mBEEF run on Ca4Pd3Sb8 (P-4m2, tetragonal) finished: density of states N(E) averaged over approximately E_F ± 0.4 eV = 0.591 states/eV per atom
MACE-MPA-0 (machine-learned potential) run on RhCo3 (P4/mmm, tetragonal) finished: K_0 = 212 GPa